1. LaCoBN [P4/nmm, No. 129], Al at the B position (Al_B), 1 out of 8: GGA-PBEsol density of states within about 0.4 eV of the Fermi level 0.369 states/eV per atom
2. LaIr2Ge2 [P4/nmm, No. 129], neutral Ge vacancy (V_Ge) (5-fold site), 30-atom supercell, elemental reference states: r²SCAN formation energy 3.55 eV